tetragonal AlGaAs2(100) [zincblende (110)]/tetragonal K2HgO2(001) heterointerface | r2SCAN+rVV10 with HSE06 band edges | valence offset (film less substrate): -0.634 eV | conduction offset (film less substrate): -2.17 eV
cubic Al(111)/cubic Nb3Pt(111) stack | r2SCAN+rVV10 | work of separation: 4.14 J/m² | shortest distance across: 2.58 Å | contact potential: 0.0308 eV